Computed values

- a Si dangling bond (backed by two O and one Si) with added Br near the interface of SiO2 on Si0.75Ge0.25(110) strained to Si, 1.4 Å into the amorphous SiO2 from interface 1: hybrid DFT (HSE06) (remark: one site in one model; the site was built around H, so may be tight; a lower structure may be missing; not checked against measurements) energy gain on capture of a free Br atom (positive if bound) without change of the charge state 0 3.14 eV, binding energy with respect to free atomic bromine (positive if favorable) for a Fermi level at the Si0.75Ge0.25 valence band edge 2.79 eV, Br binding energy E_b (free-atom reference, positive if bound, E_F at Si0.75Ge0.25 midgap) 3.14 eV, binding energy relative to an isolated Br atom with the Fermi level at the conduction band minimum of Si0.75Ge0.25 (positive = bound) 3.14 eV
- Si dangling bond (backed by two O and one Si) with added Br near the interface of SiO2 on Si(110), d_int = 1.4 Å (in a-SiO2, from interface #1): hybrid DFT (HSE06) (remark: one site in one model; the site was built around H, so may be tight; a lower structure may be missing; not checked against measurements) energy gain on capture of a free Br atom (positive if bound) without change of the charge state 0 3.15 eV, energy required to remove Br as a free atom with E_F at the top of the Si valence band 2.53 eV, binding energy E_b with respect to a free Br atom (E_F at Si mid-gap, E_b > 0 if bound) 3.09 eV, energy required to remove Br as a free atom with E_F at the bottom of the Si conduction band 3.15 eV
- Si dangling bond plus Br, back-bonded to two Si and one O, near the interface of a HfO2/SiO2 stack on Si(001), at a depth of 0.5 Å in Si, measured from interface 4 between its lower (001) face and SiO2: DFT (r2SCAN) (remark: one site in one model; the site was built around H, so may be tight; a lower structure may be missing; its depth differs with its charge; not checked against measurements) energy gain on capture of a free Br atom (positive if bound) without change of the charge state 0 3.84 eV, energy required to remove Br as a free atom with E_F at the top of the Si valence band 3.84 eV, binding energy E_b with respect to a free Br atom (E_F at Si mid-gap, E_b > 0 if bound) 3.84 eV, energy required to remove Br as a free atom with E_F at the bottom of the Si conduction band 3.84 eV